Calculated properties

MACE-MPA-0 (machine-learned potential) predicts that V7Co6 [R-3m] has a formation energy of -0.2 eV per atom. DFT-PBEsol gives NbMoCr4 [F-43m] a density of states within about 0.4 eV of the Fermi level of 1.287 states/eV per atom. DFT-PBEsol gives BeCd4SSe4 [R3m] a computed smallest direct gap of 0.756 eV. DFT-PBEsol gives IrRh2In4 [R-3m] (remark: without LO-TO splitting) a highest zone-center phonon frequency of 198 cm⁻¹. hybrid DFT (HSE06) predicts that a (1 1 0) slab of Ru4Pt3 [I4/mmm] (9.5 Å film) has a work function of 5.2 eV. hybrid DFT (HSE06) gives a (1 0 0) slab of LaCoAl [Pbcm] (11.1 Å film) a work function of 2.2 eV. DFT-PBEsol gives a thin film exposing the (11-20) face of Mn2ZnC (about 8 Å thick (on the ordered crystal's own axes), with Cr for the outermost Mn) a work function of 4.3 eV. hybrid DFT (HSE06) predicts that a (0001) slab of Pt4Ag [R-3m] (11.6 Å film) (remark: doubtful: it includes the strain energy of another functional's geometry) has a surface energy of 1.7 J/m². vdW-DF-C09 predicts that Pt6Ag5 [C2/m] has a computed band gap of 0.0 eV. r2SCAN+D3(BJ) gives a sheet of 4H-AgI [P63mc] (1 layer) an electron affinity of 3.5 eV. SOGGA gives the (010) surface of V9W [P21/m] (4.2 Å film) a work function of 4.7 eV. SevenNet-0 (machine-learned potential) predicts that F substituting for O (next to 2 Y) in BaY2O4 [Cmcm] (1 in 16) has a substitution energy of -0.7 eV. r2SCAN+SOC gives CaScSe2 [R-3m] a density of states within about 0.2 eV of the Fermi level of 0.487 states/eV per atom and a mean Fermi velocity of 4.632 10⁵ m/s. MVS predicts that Cd2V2O7 [C2/m] has a mean electron effective mass of 1.60 electron masses. DFT (LDA) predicts that NbSi2C3 [Cm] has a density of states within about 0.4 eV of the Fermi level of 0.388 states/eV per atom. DFT-PBEsol gives the (100) surface of SnGe7C2 [I-4m2] (5.6 Å film) a mean distance to the nearest neighbour of 2.225 Å and a shortest distance between two atoms of 1.917 Å. DFT (r2SCAN) predicts that neutral O in an interstitial position in CoCu2Al4 [R-3m] (28-atom cell) has a largest shift of a host atom of 0.257 Å. GAM gives Sc2IrAl [Fm-3m] a density of states within about 0.4 eV of the Fermi level of 0.477 states/eV per atom. DFT-PBEsol gives a Sn-for-Sb substitution in Al2AsSb [R-3m] (1 in 13) a substitution energy of 0.2 eV. hybrid DFT (HSE06) gives Hf2N2O [I4/mmm] a lattice constant a of 3.990 Å, a lattice constant c of 10.88 Å, a density of 7.692 g/cm³, a mean distance to the nearest neighbour of 2.022 Å and a mean distance from Hf to its 5 nearest neighbours of 2.101 Å. r2SCAN+D3(BJ)-ATM+SOC predicts that a (1 0 0) slab of W2P3 [C2/m] (10.4 Å film) has a density of states within about 0.2 eV of the Fermi level of 0.385 states/eV per atom. r2SCAN+SOC predicts that neutral interstitial W in SrW4O12 [Im-3m] (34-atom cell) (remark: doubtful: the cell's symmetry or starting geometry may have kept it from a lower structure) has a density of states within about 0.4 eV of the Fermi level of 0.323 states/eV per atom. DFT (r2SCAN) gives the (100) surface of Ti3Se [I-4] (10.1 Å film) a work function of 3.3 eV. optB88-vdW predicts that LaTaSi3 [P6_3/mmc] (remark: doubtful: it includes the strain energy of another functional's geometry) has a formation energy of -0.5 eV per atom. r2SCAN0 gives InGaAlSb3 [P3m1] a computed widest gap near the Fermi level of 1.473 eV and a computed gap between filled and empty levels of 1.473 eV. PET-OMAD-S (machine-learned potential) predicts that a (1 1 0) slab of Pd8Ag [I4/mmm] (11.7 Å film) has a surface energy of 1.8 J/m². DFT-PBEsol predicts that a neutral Te-site vacancy (site 1 of 2) in Y8Sb3PTe4 [R-3m] (32-atom cell) has a density of states within about 0.4 eV of the Fermi level of 0.469 states/eV per atom. PBEsol+D3(BJ) gives Al2PBi [I-42d] a volume of 25 Å³ per atom. HISS gives a nanosheet of IrSF [P3m1] (4 layers) (remark: doubtful) an electron affinity of 3.6 eV. HISS+SOC predicts that a (0 1 0) slab of Pb4S3Se [P2_1/m] (4.2 Å film) has a computed band gap of 2.2 eV. mBEEF gives a thin film exposing the (110) face of TaNbSi (about 9 Å thick ({112} on the underlying tetragonal axes), with W for the outermost Ta) a work function of 4.1 eV. HISS predicts that HfNi4Al3 [P4/mmm] has a density of states within about 0.4 eV of the Fermi level of 0.337 states/eV per atom.